Q: What does r²SCAN+SOC give for a neutral Pt-on-Zn antisite (9-fold site) in Pt2Zn3Sn2 (P63/mmc) (42-atom cell, from the pure elements) (remark: doubtful: it includes the strain energy of another functional's geometry)?
A: The formation energy is 0.46 eV.

Q: What does r²SCAN give for neutral interstitial Cu (Cu(i)) in SrCu2Al3 (Cmcm, no. 63) (24-atom cell, from the pure elements)?
A: The formation energy is 1.69 eV.

Task: estimate the PET-OMAD-S (machine-learned potential) result for a neutral Pt monovacancy (V(Pt)) (site 4 of 5) in NbMoPt14 (P4/mmm, no. 123) (32-atom cell, from the pure elements).
Answer: formation energy 1.71 eV

Task: estimate the HSE06 result for a neutral Mg-on-Ca antisite (Mg(Ca)) in Ca2MgZn4Ge3 (P-4m2, no. 115) (30-atom cell, from the pure elements) (remark: doubtful: it includes the strain energy of another functional's geometry).
Answer: formation energy 1.78 eV

Task: estimate the optPBE-vdW result for a neutral Cs monovacancy (V(Cs)) in CsKZnSn (Ama2, no. 40) (32-atom cell, from the pure elements) (remark: doubtful: it includes the strain energy of another functional's geometry).
Answer: formation energy 0.98 eV

Task: estimate the PBEsol result for a neutral Rh monovacancy (V(Rh)) in Rh6In3B2Sn2 (P-62m, no. 189) (26-atom cell, from the pure elements).
Answer: formation energy 1.92 eV

Task: estimate the PET-MAD-S 1.6 (machine-learned potential) result for a neutral interstitial B atom (B(i)) in In3Sn (P4/mmm, no. 123) (32-atom cell, In-rich).
Answer: formation energy 2.01 eV

Task: estimate the MACE-MPA-0 (machine-learned potential) result for a neutral O monovacancy (V(O)) (next to 1 Ti and 1 Zr) in ordered BaZr0.5Ti0.5O3 (P4mm, no. 99) (30-atom cell, from the pure elements).
Answer: formation energy 5.49 eV

Q: What does PBEsol give for a neutral Fe monovacancy (V(Fe)) (13-fold site) in Fe6Ge2P (P-62m, no. 189) (27-atom cell, from the pure elements)?
A: The formation energy is 0.47 eV.

Q: What does SCAN give for a neutral B monovacancy (V(B)) in AlB2-type HfB2 (24-atom cell, Hf-rich) (remark: doubtful: it includes the strain energy of another functional's geometry)?
A: The formation energy is 2.25 eV.

Task: estimate the HSE06 result for a neutral Mo monovacancy (V(Mo)) (site 3 of 3) in W2Mo3AlN6 (P3m1, no. 156) (48-atom cell, from the pure elements) (remark: doubtful: it includes the strain energy of another functional's geometry).
Answer: formation energy 1.88 eV

Task: estimate the MACE-MPA-0 (machine-learned potential) result for a neutral Zn vacancy (next to 1 Ti and 10 Zn) in TiZn6 (R-3m) (28-atom cell, Zn-rich).
Answer: formation energy 0.89 eV

Q: What does PET-OMat-S (machine-learned potential) give for a neutral Sr-on-Ta antisite (Sr(Ta)) (site 1 of 2) in NaSr2Ta3O9 (P-3m1, no. 164) (45-atom cell, from the pure elements)?
A: The formation energy is 0.06 eV.

Task: estimate the MACE-MPA-0 (machine-learned potential) result for a neutral Zr-on-Sc antisite (Zr(Sc)) in ScZrSi (P4/nmm, no. 129) (24-atom cell, from the pure elements).
Answer: formation energy -0.13 eV

Q: What does HSE06 give for neutral interstitial Na (Na(i)) in elpasolite Rb2NaVF6 (30-atom cell, from the pure elements) (remark: doubtful: it includes the strain energy of another functional's geometry)?
A: The formation energy is 1.22 eV.

Q: What does PBEsol give for a neutral Ti monovacancy (V(Ti)) (7-fold site) in Ti4Ir2Co (R-3m, no. 166) (28-atom cell, from the pure elements)?
A: The formation energy is 2.50 eV.